At the a collision-limit estimate on ωB97M(2)//PBE0-D3(BJ) level, the gas-phase reaction TeCl(NHMe) → TeCl + NHMe (remark: not checked against measurements; spin-orbit coupling is treated only roughly) shows a log10 k∞ (s⁻¹), upper bound, 200 °C of -6.6, a log10 k∞ (s⁻¹), upper bound, 300 °C of -2.4 and a log10 k∞ (s⁻¹), upper bound, 400 °C of 0.6.
At the transition-state theory on optB88-vdW//r2SCAN+rVV10 level, the reaction O-H* + Ru(EtCp)2 → O-Ru(EtCp)* + EtCpH (Ru(EtCp)2 = bis(ethylcyclopentadienyl)ruthenium) at a full inhibitor layer of ethanol (bound by EtOH + OH* → C2H5O* + H2O; 5.9 per nm²) on amorphous HfO2 with 6.7×10¹⁴ OH/cm² (A = 1.19 nm², P = 10 Pa) (remark: not checked against measurements; from a constrained structure, not a true saddle; one patch of a glass that a learned potential made; the final products' energy is unknown; with estimated vibrations) shows a log10 of the net rate per site in s⁻¹ at 150 °C, for this reaction in the absence of competing ones of -69.4, a log10 of the net rate per site in s⁻¹ at 250 °C, for this reaction in the absence of competing ones of -56.5 and a log10 of the net rate per site in s⁻¹ at 350 °C, for this reaction in the absence of competing ones of -47.7.
According to ωB97X-D3(BJ), Ru(tmm)(CO)2 + NH3 → RuH(NH2)(tmm)(CO)2 (oxidative addition, gas phase) (tmm: trimethylenemethane) has a Hirshfeld charge q_Ru in reactant 1 of 0.34 e, a reacting N-H bond distance in reactant 2 of 1.01 Å, a Mayer bond order of the reacting N-H bond in the second reactant of 1.00 and a Hirshfeld charge of the nitrogen atom in the second reactant of -0.33 e.
According to LAK on r2SCAN geometries, an O atom (bonded to 3 In; to 3 In and 1 Zn without the defect; 2.70 Å from the defect) at an O vacancy (charge +2; the missing O was bonded to 3 In and 1 Zn; nearest metals In at 2.2 Å, In at 2.4 Å, In at 2.8 Å, In at 3.3 Å and Zn at 3.5 Å) in low-density non-crystalline InGaZnO4 (mass density 5.53 g/cm³) (remark: such values missed their lab check; a learned potential made the glass; includes a lasting rearrangement of the glass) has an oxygen-17 quadrupolar coupling C_Q of 5.03 MHz.